Within r2SCAN+rVV10, a gain peak (mostly the O-H stretch of hydrogen-bonded OH bonded to Si) in the infrared difference spectrum (after less before, reacting groups only, field normal to the surface, 20 cm-1 line width) of the step O-H* + MoO2Cl2 → O-MoO2Cl* + HCl on OH-terminated Si(111) (one OH per surface Si atom) (slab model with a cell area of 1.2 nm²) (remark: not checked against measurements; an idealized termination; the product may have lower forms) is found to have a per-cell gain in infrared absorption intensity, given as that of one equally tall line of 88 km/mol.
A gain peak (mostly the O-H stretch of OH bonded to Si; the higher in wavenumber of 2 such) in the infrared difference spectrum (after less before, reacting groups only, field normal to the surface, 20 cm-1 line width) of the step Zn-O-H* + HfCl4 → Zn-O-HfCl3* + HCl (earlier: ZnMe2 binds at O-H and loses Me as CH4, then H2O replaces the grafted group's Me with OH, releasing CH4) on Q³ α-cristobalite SiO2(101) surface (4.9 SiOH nm⁻²) (slab model with a cell area of 1.6 nm²) was studied in r2SCAN+rVV10 (remark: not checked against measurements; the product may have lower forms), where its per-cell gain in infrared absorption intensity, given as that of one equally tall line equals 39 km/mol.